| Formula | Symmetry | System | Theory | Remark | Result |
|---|---|---|---|---|---|
| diamond (C) | - | substitutional yttrium (Y_C) | HSE06 | not converged with the cell's size; not checked against measurements | FWHM at 300 K of the luminescence from electron capture by a centre of charge 0 0.40 eV |
| alpha-Si₃N₄ | P31c | niobium dopant on a silicon site (Nb_Si), Wyckoff position 6c, coordinated by 4 N at an average distance of 1.74 Å | HSE06 | this method missed its lab check on levels | FWHM at 300 K of the luminescence from electron capture by a centre of charge +1 0.67 eV |
| ordered Sc₀.₁₂₅Al₀.₈₇₅N | Cm | zinc dopant on an aluminum site (Zn_Al), chemically ordered alloy, 2a site, 4 N neighbors, mean bond length 1.91 Å | DD-RSH-CAM | a lower state may be missing; this method missed its lab check on levels | FWHM at 300 K of the luminescence from electron capture by a centre of charge 0 0.56 eV |
| monoclinic ZrO₂ | - | manganese interstitial (Mnᵢ) | HSE06 | a lower state may be missing; this method missed its lab check on levels | FWHM at 300 K of the luminescence from electron capture by a centre of charge +3 0.68 eV |
| zinc-blende GaAs | F-43m | Sb on Ga's site | DD-RSH-CAM | - | photoluminescence linewidth at 300 K for recombination of a valence-band hole with the defect in charge state +1 0.29 eV |
| 3C-SiC | - | iron dopant on a silicon site (Fe_Si) | DD-RSH-CAM | this method missed its lab check on levels | FWHM at 300 K of the luminescence from electron capture by a centre of charge 0 0.37 eV |
| SnZn₂O₄ | P4₁22 | gold dopant on a zinc site (Au_Zn), Wyckoff position 4c, coordinated by 4 O at an average distance of 1.99 Å | DD-RSH-CAM | this method missed its lab check on levels | photoluminescence linewidth at 300 K for recombination of a valence-band hole with the defect in charge state -1 0.59 eV |
| cubic Sc₂O₃ | - | chromium dopant on a scandium site (Cr_Sc), site 8a, first coordination shell 6 × O, average site–O distance 2.12 Å | DD-RSH-CAM | this method missed its lab check on levels | photoluminescence linewidth at 300 K for recombination of a valence-band hole with the defect in charge state -1 0.84 eV |
| CuAu-ordered Ga₀.₅Al₀.₅As | P-4m2 | lead dopant on an aluminum site (Pb_Al), alloy with ordered site occupancies | DD-RSH-CAM | this method missed its lab check on levels | photoluminescence linewidth at 300 K for recombination of a valence-band hole with the defect in charge state 0 0.25 eV |
| zinc-blende AlAs | F-43m | chromium interstitial (Crᵢ) | DD-RSH-CAM | a lower state may be missing; a charge may not be stable; this method missed its lab check on levels | FWHM at 300 K of the luminescence from electron capture by a centre of charge +2 0.27 eV |
| h-BN | P6₃/mmc | arsenic dopant on a boron site (As_B) | DD-RSH-CAM | a charge may not be stable | FWHM at 300 K of the luminescence from electron capture by a centre of charge +1 0.72 eV |
| ceria (CeO2) | Fm-3m | interstitial Ru | DD-RSH-CAM | a lower state may be missing; this method missed its lab check on levels | photoluminescence linewidth at 300 K for recombination of a valence-band hole with the defect in charge state +2 0.57 eV |
| HfO2 | Pca21 | C on O's site, on the 4a site with 4 Hf + 3 O neighbours at a mean 2.33 Å | HSE06 | - | photoluminescence linewidth at 300 K for recombination of a valence-band hole with the defect in charge state -2 0.66 eV |
| ordered Ga₀.₁₂₅Al₀.₈₇₅N | Cm | iron dopant on an aluminum site (Fe_Al), chemically ordered alloy, 2a site, 4 N neighbors, mean bond length 1.90 Å | DD-RSH-CAM | this method missed its lab check on levels | photoluminescence linewidth at 300 K for recombination of a valence-band hole with the defect in charge state -1 0.63 eV |
| yttrium aluminum garnet (Al₅Y₃O₁₂) | - | arsenic dopant on an oxygen site (As_O) | DD-RSH-CAM | this method missed its lab check on levels | photoluminescence linewidth at 300 K for recombination of a valence-band hole with the defect in charge state -1 0.68 eV |
| wurtzite CdSe | - | iron dopant on a cadmium site (Fe_Cd) | HSE06 | this method missed its lab check on levels | FWHM at 300 K of the luminescence from electron capture by a centre of charge +1 0.29 eV |
| Si₂ON₂ | Cmc2₁ | boron dopant on a silicon site (B_Si) | DD-RSH-CAM | a lower state may be missing; this method missed its lab check on levels | FWHM at 300 K of the luminescence from electron capture by a centre of charge 0 0.85 eV |
| rutile TiO₂ | P4₂/mnm | tantalum interstitial (Taᵢ) | DD-RSH-CAM | a lower state may be missing; an unsure finite-size correction; the guest may have taken a host atom's site; this method missed its lab check on levels | photoluminescence linewidth at 300 K for recombination of a valence-band hole with the defect in charge state +4 0.68 eV |
| GaInZnO₄ | R3m | lanthanum dopant on a gallium site (La_Ga) | DD-RSH-CAM | - | FWHM at 300 K of the luminescence from electron capture by a centre of charge +1 0.75 eV |
| LiNbO3-type TaLiO₃ | - | hafnium dopant on a lithium site (Hf_Li) | HSE06 | - | photoluminescence linewidth at 300 K for recombination of a valence-band hole with the defect in charge state +2 0.71 eV |
| B-Ta₂O₅ | C2/c | zinc interstitial (Znᵢ) | DD-RSH-CAM | a lower state may be missing; this method missed its lab check on levels | photoluminescence linewidth at 300 K for recombination of a valence-band hole with the defect in charge state +1 0.61 eV |
| Al7BN8 | #8 | boron-site zinc, chemically ordered alloy | DD-RSH-CAM | a lower state may be missing; this method missed its lab check on levels | FWHM at 300 K of the luminescence from electron capture by a centre of charge 0 0.62 eV |
| trigonal NbLiO₃ | - | molybdenum dopant on a niobium site (Mo_Nb) | DD-RSH-CAM | a charge may not be stable | photoluminescence linewidth at 300 K for recombination of a valence-band hole with the defect in charge state 0 0.79 eV |
| rhombohedral YOF | R-3m | zirconium dopant on an yttrium site (Zr_Y) | DD-RSH-CAM | this method missed its lab check on levels | photoluminescence linewidth at 300 K for recombination of a valence-band hole with the defect in charge state 0 0.81 eV |
| β-Ga₂O₃ | - | iron dopant on a gallium site (Fe_Ga), at the 4i position with 6 O nearest neighbours at 2.00 Å on average | HSE06 | this method missed its lab check on levels | photoluminescence linewidth at 300 K for recombination of a valence-band hole with the defect in charge state -1 0.66 eV |
| CaF2 | Fm-3m | O on F's site | HSE06 | not checked against measurements | FWHM at 300 K of the luminescence from electron capture by a centre of charge 0 0.82 eV |
| corundum (Al2O3) | - | Bi on Al's site | HSE06 | - | FWHM at 300 K of the luminescence from electron capture by a centre of charge +1 0.81 eV |
| zinc-blende BP | F-43m | sodium dopant on a boron site (Na_B) | DD-RSH-CAM | not converged with the cell's size | FWHM at 300 K of the luminescence from electron capture by a centre of charge +1 0.21 eV |
| 2H-MoTe2 | P63/mmc | Si on Mo's site | DD-RSH-CAM | - | photoluminescence linewidth at 300 K for recombination of a valence-band hole with the defect in charge state -1 0.17 eV |
| HfSiO4 | I41/amd | interstitial Mo | DD-RSH-CAM | a lower state may be missing; this method missed its lab check on levels | FWHM at 300 K of the luminescence from electron capture by a centre of charge +3 0.72 eV |
| wurtzite AlN | P63mc | C on N's site | DD-RSH-CAM | this method missed its lab check on levels | FWHM at 300 K of the luminescence from electron capture by a centre of charge 0 0.64 eV |
| ordered In₀.₁₂₅Al₀.₈₇₅N | Cm | calcium dopant on an indium site (Ca_In), alloy with ordered site occupancies | DD-RSH-CAM | a lower state may be missing; this method missed its lab check on levels | FWHM at 300 K of the luminescence from electron capture by a centre of charge 0 0.61 eV |